Relaxed structures from a DFT study of these cases:
- tris(tert-butoxy)(hydroxy)silane adsorbed on a full inhibitor layer of (dimethylamino)trimethylsilane (bound by SiMe3(NMe2) → SiC5H14N* + ½ H2; 2.0 per nm²) on bare Mo(110)
- the reaction Si(OH)(OtBu)3 → Si(OtBu)3* + OH* (Si(OH)(OtBu)3 = tris(tert-butoxy)(hydroxy)silane) at a full inhibitor layer of (dimethylamino)trimethylsilane (bound by SiMe3(NMe2) → SiC5H14N* + ½ H2; 2.0 per nm²) on bare Mo(110)
- the reaction Si(OH)(OtBu)3 → Si(OH)(OtBu)2* + OtBu* (Si(OH)(OtBu)3 = tris(tert-butoxy)(hydroxy)silane) at a full inhibitor layer of (dimethylamino)trimethylsilane (bound by SiMe3(NMe2) → SiC5H14N* + ½ H2; 2.0 per nm²) on bare Mo(110)
- the reaction [C5H14NSi]* + Si(OH)(OtBu)3 → OH* + [C5H14NSi]Si(OtBu)3* (Si(OH)(OtBu)3 = tris(tert-butoxy)(hydroxy)silane) at a full inhibitor layer of (dimethylamino)trimethylsilane (bound by SiMe3(NMe2) → SiC5H14N* + ½ H2; 2.0 per nm²) on bare Mo(110)
- tris(tert-butoxy)(hydroxy)silane adsorbed on a full inhibitor layer of (dimethylamino)trimethylsilane (bound by SiMe3(NMe2) → SiC5H14N* + ½ H2; 2.0 per nm²), less one molecule per cell, on bare Mo(110)
- the reaction Si(OH)(OtBu)3 → Si(OtBu)3* + OH* (Si(OH)(OtBu)3 = tris(tert-butoxy)(hydroxy)silane) at a full inhibitor layer of (dimethylamino)trimethylsilane (bound by SiMe3(NMe2) → SiC5H14N* + ½ H2; 2.0 per nm²), less one molecule per cell, on bare Mo(110)

They can include metastable forms and reference structures, such as a clean host or a free molecule. Learned potentials proposed many of the starting structures, and made any amorphous part.

A slab (C27H70Mo88N3O4Si4), relaxed in r2SCAN+rVV10 with the first 44 atoms held:
196
Lattice="12.9631 0 0 -6.1003 11.8623 0 0 0 30" pbc="T T F"
Mo 6.482 0 6
Mo 9.15 0.539 6
Mo 11.819 1.078 6
Mo 1.525 1.618 6
Mo 4.194 2.157 6
Mo 6.863 2.696 6
Mo 9.532 3.235 6
Mo -0.762 3.774 6
Mo 1.906 4.314 6
Mo 4.575 4.853 6
Mo 7.244 5.392 6
Mo -3.05 5.931 6
Mo -0.381 6.47 6
Mo 2.288 7.01 6
Mo 4.957 7.549 6
Mo 7.625 8.088 6
Mo -2.669 8.627 6
Mo 0 9.166 6
Mo 2.669 9.706 6
Mo 5.338 10.245 6
Mo -4.957 10.784 6
Mo -2.288 11.323 6
Mo 0 0 8.223
Mo 2.669 0.539 8.223
Mo 5.338 1.078 8.223
Mo 8.007 1.618 8.223
Mo 10.676 2.157 8.223
Mo 0.381 2.696 8.223
Mo 3.05 3.235 8.223
Mo 5.719 3.774 8.223
Mo 8.388 4.314 8.223
Mo -1.906 4.853 8.223
Mo 0.763 5.392 8.223
Mo 3.431 5.931 8.223
Mo 6.1 6.47 8.223
Mo 8.769 7.01 8.223
Mo -1.525 7.549 8.223
Mo 1.144 8.088 8.223
Mo 3.813 8.627 8.223
Mo 6.482 9.166 8.223
Mo -3.813 9.706 8.223
Mo -1.144 10.245 8.223
Mo 1.525 10.784 8.223
Mo 4.194 11.323 8.223
Mo 11.822 1.085 10.45
Mo -0.752 3.762 10.424
Mo 4.96 7.543 10.448
Mo 7.603 8.1 10.444
Mo -2.287 11.318 10.45
Mo 6.481 0.006 10.458
Mo 9.143 0.538 10.454
Mo 1.536 1.627 10.466
Mo 4.194 2.137 10.466
Mo 6.875 2.714 10.472
Mo 9.532 3.239 10.471
Mo 1.903 4.313 10.464
Mo 4.579 4.849 10.458
Mo 7.246 5.396 10.477
Mo 9.893 5.924 10.471
Mo -0.384 6.463 10.471
Mo 2.301 7.032 10.46
Mo -2.685 8.615 10.473
Mo -0.008 9.169 10.45
Mo 2.674 9.711 10.465
Mo 5.332 10.221 10.455
Mo -4.945 10.8 10.465
Mo -0.016 0.037 12.568
Mo 5.317 1.074 12.589
Mo 8.031 1.609 12.601
Mo 10.726 2.224 12.58
Mo 3.034 3.302 12.609
Mo 5.702 3.775 12.593
Mo -1.93 4.853 12.574
Mo 0.785 5.425 12.582
Mo 3.463 5.98 12.58
Mo 6.129 6.461 12.59
Mo 8.809 6.954 12.628
Mo -1.512 7.601 12.644
Mo 1.138 8.097 12.584
Mo 6.491 9.149 12.559
Mo -3.813 9.705 12.587
Mo -1.137 10.224 12.569
Mo 1.515 10.75 12.626
Mo 4.186 11.391 12.564
Mo 2.644 0.521 12.704
Mo 0.412 2.686 12.653
Mo 3.78 8.626 12.738
Mo 8.334 4.217 12.797
C -2.633 6.407 14.335
C 2.626 11.572 14.417
H 9.826 0.015 14.51
C 1.556 3.283 14.539
H -1.958 5.482 14.497
H 2.66 3.555 14.63
H -1.976 7.199 14.789
H 8.22 0.593 14.863
H 1.092 4.167 15.014
H 4.737 0.194 15.066
H 12.33 0.543 15.146
N 2.653 0.564 15.103
H 5.881 8.679 15.074
N 8.535 4.275 15.23
N 3.786 8.924 15.157
H 4.3 1.897 15.33
H 0.495 8.823 15.349
H -3.063 10.355 15.279
H 5.356 10.351 15.287
H -4.782 10.787 15.321
H 9.196 2.273 15.357
H 10.494 3.463 15.371
H 6.852 6.9 15.363
H 6.455 4.643 15.46
H 4.235 6.89 15.503
H 2.509 7.261 15.49
C 4.026 0.868 15.574
H 6.937 2.951 15.597
C 5.149 9.321 15.577
Si 1.482 1.827 15.695
C 9.485 3.256 15.734
Si 9.122 5.933 15.677
Si 2.6 10.198 15.674
C -3.788 11.092 15.654
C 3.486 7.627 15.809
C 7.225 3.976 15.851
C -0.203 1.077 16
H 7.977 8.071 16.032
C 7.668 7.023 16.076
C 0.937 9.468 16.112
H -0.892 1.898 16.225
H 0.271 10.329 16.256
H 4.119 0.7 16.653
H 5.284 9.21 16.662
H 9.489 3.226 16.832
H -3.738 11.089 16.752
H -0.177 0.413 16.867
H 7.274 4.067 16.947
H 3.511 7.722 16.907
H 7.299 6.811 17.086
H 1.025 8.929 17.06
H -1.944 5.252 17.185
H -1.101 9.264 17.24
H 4.141 11.478 17.206
C -2.87 5.823 17.281
C 3.22 10.901 17.311
C 2.063 2.335 17.415
H 2.986 2.919 17.395
H -2.603 6.844 17.569
H 2.45 11.574 17.697
H 6.892 1.282 17.859
H 1.291 2.954 17.882
O -1.763 9.102 17.921
H 5.307 2.06 17.967
H 2.22 1.462 18.057
H 9.507 5.393 18.099
H 3.383 10.128 18.069
H 7.27 10.635 18.182
C 6.157 1.703 18.549
H 8.496 8.499 18.474
O -0.833 11.379 18.787
H 0.403 8.079 18.953
H 6.609 2.556 19.059
Si -1.818 10.144 19.178
C 7.279 10.829 19.256
H 0.489 0.044 19.416
O -3.321 10.733 19.352
C 5.718 0.653 19.561
C 8.419 8.633 19.554
H -1.619 6.874 19.727
H 6.336 10.475 19.678
H 3.725 1.456 19.828
H 1.598 11.678 19.805
H 7.479 8.191 19.892
C -4.506 10.116 19.902
H -3.724 8.096 20.03
C 0.697 8.329 19.972
H 1.183 9.305 19.972
H 1.421 7.583 20.307
C 6.896 0.221 20.424
C 4.591 1.191 20.434
O -1.423 9.403 20.573
C -1.274 7.008 20.754
C -0.518 8.323 20.893
H 7.289 1.075 20.981
H 4.932 2.082 20.967
H -0.624 6.168 21.01
H 0.48 11.323 21.138
H 4.282 0.448 21.173
H -2.136 6.991 21.423
C -4.498 10.333 21.41
H -4.473 11.401 21.633
H -3.618 9.864 21.852
H 7.569 9.904 21.863
C -0.101 8.547 22.34
H 0.459 9.478 22.441
H 0.529 7.727 22.686
H -0.983 8.604 22.978

A slab (C27H70Mo88N3O4Si4), relaxed in r2SCAN+rVV10 with the first 44 atoms held:
196
Lattice="12.9631 0 0 -6.1003 11.8623 0 0 0 30" pbc="T T F"
Mo 6.482 0 6
Mo 9.15 0.539 6
Mo 11.819 1.078 6
Mo 1.525 1.618 6
Mo 4.194 2.157 6
Mo 6.863 2.696 6
Mo 9.532 3.235 6
Mo -0.762 3.774 6
Mo 1.906 4.314 6
Mo 4.575 4.853 6
Mo 7.244 5.392 6
Mo -3.05 5.931 6
Mo -0.381 6.47 6
Mo 2.288 7.01 6
Mo 4.957 7.549 6
Mo 7.625 8.088 6
Mo -2.669 8.627 6
Mo 0 9.166 6
Mo 2.669 9.706 6
Mo 5.338 10.245 6
Mo -4.957 10.784 6
Mo -2.288 11.323 6
Mo 0 0 8.223
Mo 2.669 0.539 8.223
Mo 5.338 1.078 8.223
Mo 8.007 1.618 8.223
Mo 10.676 2.157 8.223
Mo 0.381 2.696 8.223
Mo 3.05 3.235 8.223
Mo 5.719 3.774 8.223
Mo 8.388 4.314 8.223
Mo -1.906 4.853 8.223
Mo 0.763 5.392 8.223
Mo 3.431 5.931 8.223
Mo 6.1 6.47 8.223
Mo 8.769 7.01 8.223
Mo -1.525 7.549 8.223
Mo 1.144 8.088 8.223
Mo 3.813 8.627 8.223
Mo 6.482 9.166 8.223
Mo -3.813 9.706 8.223
Mo -1.144 10.245 8.223
Mo 1.525 10.784 8.223
Mo 4.194 11.323 8.223
Mo 11.823 1.085 10.448
Mo -0.75 3.763 10.427
Mo 4.96 7.543 10.447
Mo 7.603 8.101 10.443
Mo -0.007 9.169 10.448
Mo -2.288 11.317 10.45
Mo 6.481 0.006 10.459
Mo 9.144 0.538 10.453
Mo 1.536 1.627 10.465
Mo 4.195 2.136 10.463
Mo 6.876 2.715 10.472
Mo 9.532 3.237 10.471
Mo 1.904 4.315 10.46
Mo 4.58 4.848 10.456
Mo 7.247 5.397 10.476
Mo 9.894 5.925 10.471
Mo -0.385 6.464 10.47
Mo 2.302 7.031 10.459
Mo -2.683 8.616 10.472
Mo 2.673 9.71 10.464
Mo 5.332 10.221 10.453
Mo -4.943 10.8 10.463
Mo -0.012 0.038 12.567
Mo 5.314 1.075 12.585
Mo 8.032 1.604 12.606
Mo 10.725 2.225 12.58
Mo 3.036 3.303 12.599
Mo 5.703 3.779 12.592
Mo -1.934 4.853 12.573
Mo 0.792 5.422 12.586
Mo 3.469 5.987 12.581
Mo 6.13 6.462 12.592
Mo 8.806 6.956 12.624
Mo -1.51 7.603 12.645
Mo 1.14 8.097 12.584
Mo 6.489 9.157 12.558
Mo -3.812 9.708 12.587
Mo -1.141 10.227 12.572
Mo 1.513 10.747 12.626
Mo 4.187 11.394 12.561
Mo 2.641 0.527 12.712
Mo 0.409 2.685 12.65
Mo 3.779 8.628 12.741
Mo 8.334 4.22 12.799
C -2.636 6.412 14.333
C 2.621 11.591 14.403
H 9.831 0 14.503
C 1.552 3.338 14.515
H -1.969 5.484 14.499
H 2.66 3.599 14.606
H -1.976 7.202 14.788
H 8.246 0.624 14.859
H 1.098 4.231 14.987
H 4.722 0.233 15.079
N 2.64 0.616 15.11
H 5.865 8.712 15.085
H 12.314 0.611 15.177
N 8.53 4.286 15.229
N 3.768 8.942 15.158
H 4.297 1.939 15.328
H 6.833 6.909 15.338
H 0.487 8.791 15.335
H -3.094 10.406 15.314
H 5.329 10.38 15.295
H -4.809 10.852 15.342
H 9.208 2.289 15.364
H 10.495 3.49 15.381
H 6.448 4.647 15.456
H 4.227 6.914 15.526
H 2.499 7.273 15.493
C 4.014 0.914 15.581
H 6.935 2.956 15.595
C 5.126 9.349 15.584
Si 1.475 1.893 15.689
C 9.486 3.276 15.739
Si 9.107 5.949 15.669
Si 2.568 10.211 15.656
C -3.815 11.153 15.676
C 7.22 3.982 15.849
C 3.47 7.648 15.818
C -0.214 1.162 16.016
H 7.957 8.086 15.999
C 7.648 7.038 16.053
C 0.906 9.471 16.08
H -0.894 1.995 16.224
H 0.222 10.325 16.176
H 4.104 0.755 16.662
H 5.255 9.239 16.671
H 9.484 3.249 16.838
H -3.771 11.164 16.774
H -0.19 0.522 16.902
H 7.268 4.075 16.944
H 3.483 7.753 16.915
H 7.277 6.834 17.063
H 0.981 8.969 17.05
H -1.967 5.288 17.198
H -1.157 9.312 17.223
H 4.089 11.496 17.206
C -2.899 5.851 17.283
C 3.165 10.92 17.298
C 2.067 2.426 17.397
H 2.996 3.001 17.365
H -2.644 6.876 17.569
H 2.388 11.597 17.666
H 6.855 1.324 17.872
H 1.302 3.062 17.853
O -1.813 9.147 17.907
H 5.274 2.105 18.013
H 2.217 1.565 18.056
H 9.473 5.418 18.096
H 3.313 10.153 18.064
H 7.224 10.773 18.211
H 8.413 8.61 18.405
C 6.131 1.736 18.578
O -0.862 11.41 18.79
H 0.316 8.053 18.926
H 6.592 2.578 19.097
Si -1.856 10.18 19.171
C 7.25 10.929 19.291
O -3.353 10.782 19.357
H 0.485 0.135 19.488
C 8.35 8.701 19.49
C 5.7 0.67 19.577
H -1.717 6.893 19.727
H 6.304 10.58 19.711
H 7.406 8.263 19.821
H 1.577 11.68 19.786
H 3.714 1.476 19.878
H -3.797 8.13 19.934
C 0.626 8.302 19.941
H 1.132 9.269 19.93
C -4.543 10.168 19.897
H 1.337 7.544 20.274
C 6.886 0.219 20.42
C 4.585 1.198 20.471
O -1.465 9.424 20.559
C -1.367 7.03 20.751
C -0.58 8.328 20.874
H 7.291 1.061 20.985
H 4.935 2.078 21.014
H -0.737 6.177 21.014
H 0.473 11.311 21.126
H 4.28 0.445 21.201
H -2.228 7.042 21.422
C -4.518 10.325 21.411
H -4.468 11.383 21.676
H -3.647 9.819 21.828
H 7.542 9.9 21.854
C -0.142 8.55 22.316
H 0.441 9.468 22.406
H 0.472 7.717 22.661
H -1.016 8.632 22.962

A slab (C27H70Mo88N3O4Si4), relaxed in r2SCAN+rVV10 with the first 44 atoms held:
196
Lattice="12.9631 0 0 -6.1003 11.8623 0 0 0 30" pbc="T T F"
Mo 6.482 0 6
Mo 9.15 0.539 6
Mo 11.819 1.078 6
Mo 1.525 1.618 6
Mo 4.194 2.157 6
Mo 6.863 2.696 6
Mo 9.532 3.235 6
Mo -0.762 3.774 6
Mo 1.906 4.314 6
Mo 4.575 4.853 6
Mo 7.244 5.392 6
Mo -3.05 5.931 6
Mo -0.381 6.47 6
Mo 2.288 7.01 6
Mo 4.957 7.549 6
Mo 7.625 8.088 6
Mo -2.669 8.627 6
Mo 0 9.166 6
Mo 2.669 9.706 6
Mo 5.338 10.245 6
Mo -4.957 10.784 6
Mo -2.288 11.323 6
Mo 0 0 8.223
Mo 2.669 0.539 8.223
Mo 5.338 1.078 8.223
Mo 8.007 1.618 8.223
Mo 10.676 2.157 8.223
Mo 0.381 2.696 8.223
Mo 3.05 3.235 8.223
Mo 5.719 3.774 8.223
Mo 8.388 4.314 8.223
Mo -1.906 4.853 8.223
Mo 0.763 5.392 8.223
Mo 3.431 5.931 8.223
Mo 6.1 6.47 8.223
Mo 8.769 7.01 8.223
Mo -1.525 7.549 8.223
Mo 1.144 8.088 8.223
Mo 3.813 8.627 8.223
Mo 6.482 9.166 8.223
Mo -3.813 9.706 8.223
Mo -1.144 10.245 8.223
Mo 1.525 10.784 8.223
Mo 4.194 11.323 8.223
Mo 2.294 7.017 10.449
Mo 7.632 8.093 10.44
Mo -2.685 8.646 10.422
Mo 9.146 0.534 10.45
Mo 11.816 1.096 10.458
Mo 1.52 1.626 10.462
Mo 4.203 2.129 10.474
Mo 6.854 2.681 10.451
Mo 9.542 3.261 10.475
Mo -0.768 3.8 10.47
Mo 1.91 4.298 10.46
Mo 4.561 4.832 10.482
Mo 7.235 5.382 10.475
Mo -3.04 5.941 10.48
Mo -0.394 6.449 10.457
Mo 4.951 7.539 10.474
Mo 0 9.179 10.452
Mo 2.676 9.715 10.46
Mo 5.341 10.22 10.456
Mo -4.956 10.803 10.459
Mo -2.287 11.323 10.453
Mo 0.38 11.857 10.458
Mo 12.957 0 12.572
Mo 5.343 1.086 12.603
Mo 7.987 1.622 12.57
Mo 10.73 2.207 12.571
Mo 2.937 3.193 12.619
Mo 8.372 4.309 12.566
Mo 0.757 5.453 12.579
Mo 6.159 6.518 12.594
Mo 8.759 7.028 12.572
Mo -1.491 7.536 12.585
Mo 1.231 8.147 12.555
Mo 6.473 9.171 12.588
Mo -3.809 9.67 12.564
Mo -1.089 10.188 12.554
Mo 4.179 11.392 12.58
Mo 2.679 0.456 12.682
Mo 0.426 2.637 12.689
Mo 5.644 3.77 12.667
Mo 3.431 5.925 12.662
Mo 3.792 8.622 12.722
Mo 1.553 10.773 12.663
Mo -1.925 4.883 12.836
O 5.038 5.324 13.827
C -0.685 6.182 14.372
H -0.743 7.327 14.474
C 2.714 11.457 14.507
H 0.409 5.985 14.612
H 3.822 11.735 14.568
C 1.616 2.948 14.667
H 2.681 3.325 14.741
H 4.969 0.124 14.877
H 10.171 2.242 14.927
H 8.255 3.653 14.862
H 8.358 0.491 14.973
N 2.865 0.303 15.064
H 1.082 3.782 15.144
H 8.408 5.42 15.141
H 5.954 8.366 15.121
H 12.409 0.322 15.168
N 10.232 4.336 15.172
N 3.879 8.78 15.154
H 5.547 10.093 15.226
H -2.61 10.152 15.159
H -4.37 10.374 15.197
H 4.396 1.775 15.254
H -1.21 2.899 15.425
C 8.796 4.442 15.431
H 0.634 8.681 15.374
C 4.228 0.713 15.455
H 4.296 6.73 15.469
H 2.571 7.128 15.451
H -3.346 7.537 15.456
C 10.679 2.999 15.56
C 5.264 9.098 15.571
C -3.418 10.782 15.55
Si 2.715 10.056 15.73
Si 1.642 1.449 15.756
Si -1.739 5.682 15.804
C 3.555 7.472 15.773
C 0.034 0.547 16.067
C 1.065 9.292 16.169
C -2.85 7.085 16.324
H 0.355 10.106 16.354
H 4.414 0.511 16.517
H 8.561 4.277 16.491
H 10.411 2.761 16.603
H -5.883 11.479 16.61
H -0.587 1.175 16.714
H 5.381 9.042 16.663
H -3.39 10.733 16.651
H -2.236 7.867 16.786
H 6.937 2.989 16.906
H 3.579 7.548 16.87
H -0.002 4.339 17.02
H 9.349 6.775 17.041
H 1.143 8.696 17.085
H 6.145 5.318 17.23
H 4.279 11.322 17.238
C -0.748 5.093 17.283
H 6.833 1.295 17.392
C 3.37 10.729 17.368
C 2.243 1.885 17.488
H 5.399 2.333 17.463
H 3.161 2.473 17.468
C 6.478 2.305 17.618
H -0.213 5.947 17.71
H 3.132 5.494 17.844
H 2.604 11.388 17.791
H 1.485 2.489 17.996
H 2.418 0.999 18.106
H -1.39 4.679 18.067
H 3.574 9.954 18.111
H 8.742 3.546 18.659
Si 6.293 5.411 18.696
H 3.637 4.126 18.858
C 3.128 5.09 18.86
O 7.747 6.108 18.915
H 2.988 7.812 18.902
H 8.45 8.62 18.883
H 8.782 1.817 19.05
C 6.797 2.675 19.061
H -2.711 6.866 19.093
H 2.09 4.923 19.157
C 8.302 2.768 19.288
O 6.179 3.935 19.389
O 5.148 6.352 19.373
H 6.597 0.667 19.843
H 5.095 1.611 19.845
C 3.812 6.043 19.831
C 8.028 8.294 19.836
H 6.951 8.47 19.82
C 3.076 7.373 19.896
C 6.173 1.66 20.009
C -3.157 6.53 20.029
C 8.31 6.812 20.046
H 9.989 5.459 20.137
H 8.515 3.013 20.331
H 2.071 7.232 20.301
H 3.616 8.073 20.536
H -4.492 8.89 20.637
H -2.666 7.049 20.853
H 6.354 1.95 21.045
H 4.497 4.505 21.183
C 3.903 5.418 21.219
C 7.704 6.319 21.356
H 6.638 6.537 21.396
H 7.844 5.242 21.461
H 2.904 5.174 21.588
H 4.366 6.114 21.921
H 8.192 6.814 22.198

A slab (C15H42Mo88N3Si3), relaxed in r2SCAN+rVV10 with the first 44 atoms held:
151
Lattice="12.9631 0 0 -6.1003 11.8623 0 0 0 25" pbc="T T F"
Mo 6.482 0 6
Mo 9.15 0.539 6
Mo 11.819 1.078 6
Mo 1.525 1.618 6
Mo 4.194 2.157 6
Mo 6.863 2.696 6
Mo 9.532 3.235 6
Mo -0.762 3.774 6
Mo 1.906 4.314 6
Mo 4.575 4.853 6
Mo 7.244 5.392 6
Mo -3.05 5.931 6
Mo -0.381 6.47 6
Mo 2.288 7.01 6
Mo 4.957 7.549 6
Mo 7.625 8.088 6
Mo -2.669 8.627 6
Mo 0 9.166 6
Mo 2.669 9.706 6
Mo 5.338 10.245 6
Mo -4.957 10.784 6
Mo -2.288 11.323 6
Mo 0 0 8.223
Mo 2.669 0.539 8.223
Mo 5.338 1.078 8.223
Mo 8.007 1.618 8.223
Mo 10.676 2.157 8.223
Mo 0.381 2.696 8.223
Mo 3.05 3.235 8.223
Mo 5.719 3.774 8.223
Mo 8.388 4.314 8.223
Mo -1.906 4.853 8.223
Mo 0.763 5.392 8.223
Mo 3.431 5.931 8.223
Mo 6.1 6.47 8.223
Mo 8.769 7.01 8.223
Mo -1.525 7.549 8.223
Mo 1.144 8.088 8.223
Mo 3.813 8.627 8.223
Mo 6.482 9.166 8.223
Mo -3.813 9.706 8.223
Mo -1.144 10.245 8.223
Mo 1.525 10.784 8.223
Mo 4.194 11.323 8.223
Mo 9.147 0.535 10.449
Mo 6.851 2.705 10.44
Mo -2.686 8.645 10.425
Mo 5.361 10.233 10.431
Mo 6.49 0.008 10.472
Mo 11.82 1.09 10.468
Mo 1.527 1.626 10.473
Mo 4.191 2.135 10.473
Mo 9.541 3.249 10.479
Mo -0.77 3.795 10.468
Mo 1.912 4.294 10.455
Mo 4.567 4.847 10.462
Mo 7.243 5.386 10.461
Mo -3.046 5.931 10.486
Mo -0.396 6.452 10.464
Mo 2.285 7.012 10.45
Mo 4.96 7.545 10.456
Mo 7.629 8.079 10.455
Mo 0.001 9.174 10.463
Mo 2.674 9.716 10.459
Mo -4.953 10.802 10.465
Mo -2.28 11.321 10.454
Mo 5.339 1.079 12.6
Mo 8.035 1.578 12.604
Mo 10.761 2.205 12.562
Mo 3.012 3.303 12.633
Mo 5.693 3.778 12.575
Mo 8.357 4.298 12.595
Mo 0.727 5.451 12.584
Mo 3.425 5.949 12.59
Mo 6.087 6.479 12.592
Mo 8.742 7.025 12.576
Mo -1.52 7.537 12.589
Mo 1.236 8.154 12.594
Mo 3.835 8.622 12.589
Mo 6.467 9.172 12.591
Mo -3.812 9.679 12.567
Mo -1.094 10.206 12.563
Mo 4.181 11.335 12.608
Mo 6.849 11.851 12.585
Mo 2.686 0.479 12.673
Mo 0.451 2.656 12.675
Mo 1.546 10.775 12.688
Mo -1.933 4.887 12.831
C -0.733 6.187 14.388
C 2.597 11.826 14.39
H -0.78 7.327 14.494
H 3.74 11.848 14.511
H 8.418 1.054 14.586
C 1.601 3.02 14.631
H 0.352 5.982 14.636
H 2.676 3.382 14.713
H 8.292 3.525 14.78
H 4.988 0.255 14.891
H 10.317 2.195 14.9
H 1.461 8.035 14.955
N 2.881 0.413 15.057
H 1.093 3.864 15.119
H -2.618 10.252 15.116
H 12.518 0.176 15.197
H 4.383 1.915 15.188
N 10.229 4.29 15.167
H 8.351 5.273 15.196
H -4.365 10.502 15.263
C 4.234 0.861 15.435
H -1.118 2.961 15.395
C 8.787 4.298 15.414
H -0.627 9.445 15.441
C 10.767 2.983 15.533
H -3.612 7.376 15.51
C -3.389 10.895 15.556
Si 1.643 1.54 15.747
Si -1.802 5.674 15.808
H 2.88 8.332 15.955
C 1.79 8.359 15.971
C 0.083 0.569 16.074
H 4.529 10.074 16.12
Si 2.248 11.083 16.117
C -2.985 7.015 16.332
N 1.287 9.657 16.318
H 8.54 4.02 16.449
C -0.149 9.674 16.412
H 4.419 0.717 16.508
H 6.721 1.071 16.535
H -0.616 1.21 16.614
H 10.522 2.716 16.573
H 1.424 7.593 16.669
H -2.415 7.872 16.698
H -0.508 10.646 16.748
H -3.294 10.847 16.653
H -5.795 11.589 16.734
C 3.925 10.655 16.823
H 4.483 11.569 17.036
C 7.529 0.593 17.095
H -0.031 4.414 17.06
H 9.327 6.676 17.142
H -0.487 8.918 17.135
H 8.273 1.37 17.295
C -0.823 5.124 17.308
H 3.102 2.701 17.439
C 2.231 2.043 17.465
H -0.347 5.996 17.763
H 3.83 10.088 17.753
H 1.428 2.586 17.971
H 7.136 0.252 18.055
H 2.475 1.18 18.093
H -1.463 4.667 18.068
